DD-PBE0 on HSE06 geometries run on Si, Co at a substitutional site (Co_Si), charge 0, spin 1/2, about C3v symmetry, nucleus: Si with 4 Si at 2.36 to 2.38 Å, 5.92 Å from the atom with the most spin, mean of 6 alike (remark: not fully relaxed; may be spin-contaminated; the isotropic part lacks core polarization) finished: isotropic ²⁹Si hyperfine coupling a = 1.74 MHz, axial ²⁹Si hyperfine coupling b (A∥ = a + 2b) = 1.09 MHz
r2SCAN on HSE06 geometries run on beta-Si3N4 (P63/m), Al on Si's site next to a vacancy of N, charge +1, spin 1/2, on the N site with 3 Si at a mean 1.73 Å, about Cs symmetry, nucleus: Si with 4 N at 1.72 to 1.76 Å, 2.97 Å from the atom with the most spin, mean of 2 alike (remark: this charge is never the stable one; the isotropic part lacks core polarization) finished: isotropic ²⁹Si hyperfine coupling a = -7.18 MHz, axial ²⁹Si hyperfine coupling b (A∥ = a + 2b) = -0.46 MHz
DD-PBE0 on HSE06 geometries run on 4H-SiC (P6₃mc), O-vacancy pair (O_C–V_Si), 4H polytype, charge +1, spin 3/2, on the hexagonal site of C and the quasi-cubic site of Si, about Cs symmetry, nucleus: Si with 4 C at 1.84 to 1.89 Å, 1.84 Å from the atom with the most spin, mean of 3 alike (remark: a state with opposed spins is lower; not HSE06's ground state; the isotropic part lacks core polarization) finished: isotropic ²⁹Si hyperfine coupling a = 10.4 MHz, axial ²⁹Si hyperfine coupling b (A∥ = a + 2b) = 0.08 MHz
DD-PBE0 on HSE06 geometries run on α-quartz SiO2 (P3221), Nb on Si's site, charge -1, spin 1, about C2 symmetry, nucleus: Si with 4 O at 1.58 to 1.63 Å, 3.17 Å from the atom with the most spin, mean of 2 alike (remark: the isotropic part lacks core polarization) finished: isotropic ²⁹Si hyperfine coupling a = -10.5 MHz, axial ²⁹Si hyperfine coupling b (A∥ = a + 2b) = -0.87 MHz